According to r2SCAN+rVV10, a polar o-phase (Pca21) ZrO$_{2}$ (001) film with 6 layers of metal ions and vacuum on both sides (polar axis c, 1×2 cell, with 2 × (OH⁻ added on the positive face and H⁺ added on the negative face), doped with 2 N for O and 1 O vacancy per 53 Å² cell, dopants in the outermost cation layer at the polarization's positive face) (remark: not checked against measurements; includes a lasting rearrangement of the host) has a shortest distance from O vacancy to N of 5.22 Å, a shortest distance from N to N of 3.27 Å and a mean change in the bond vectors far from the dopants of 0.09 Å.